First-principles data

InGaZnO4 in the amorphous state, In atom (neighbours O at 2.09, 2.11, 2.14, 2.17 and 2.21 Å; nearest metal Zn at 3.12 Å; 5.17 Å from the defect) at an O vacancy (charge +1; the missing O was bonded to 1 In, 1 Ga and 1 Zn; nearest metals In at 1.9 Å, Zn at 2.1 Å, Ga at 2.3 Å, In at 3.0 Å and In at 3.4 Å) by HSE06 on r2SCAN geometries (remark: not checked against measurements; a learned potential made the glass; it may ionize in a larger cell; this method's Ga and In couplings were 30 to 70% too small in two measured radicals; the isotropic part lacks core polarization; this form is never the stable one in HSE06) → a_iso(¹¹⁵In) 103 MHz, principal hyperfine parameter A_ii of ¹¹⁵In (smallest in magnitude) 101 MHz, ¹¹⁵In HFCC (intermediate-magnitude principal component) 101 MHz, largest-magnitude principal value of the ¹¹⁵In hyperfine tensor 105 MHz